First-principles data

compound & space group & case & theory & remark & result \\
\hline
monoclinic AlCdAgTe3 & Cm, no. 8 & - & r2SCAN + spin-orbit coupling & The undoped crystal's own electrons and holes change the coefficient by 10 μV/K or more up to 10¹⁸ per cm³ at 900 K, and the second set's often at heavier doping and lower temperature too. Those values hang on the gap, and on giving electrons and holes the same relaxation time. r2SCAN usually makes a gap too narrow. HSE06 gives these bands a gap of 1.22 eV & intrinsic Seebeck coefficient at 600 K -377 uV/K; intrinsic Seebeck coefficient at 900 K -250 uV/K \\
antifluorite magnesium germanide & - & holes & r2SCAN + spin-orbit coupling & The undoped crystal's own electrons and holes change the coefficient by 10 μV/K or more up to 10¹⁹ per cm³ at 600 K and up to 10²⁰ at 900 K, and the second set's often at heavier doping and lower temperature too. Those values, of which some even have their sign reversed, hang on the gap, and on giving electrons and holes the same relaxation time. r2SCAN usually makes a gap too narrow. HSE06 gives these bands a gap of 0.44 eV & Seebeck coefficient α for a doping density of 1e+18/cm³ at 300 K 502 uV/K; Seebeck coefficient α for a doping density of 1e+19/cm³ at 300 K 310 uV/K; Seebeck coefficient α for a doping density of 1e+20/cm³ at 300 K 149 uV/K; Seebeck coefficient α for a doping density of 1e+21/cm³ at 300 K 46 uV/K \\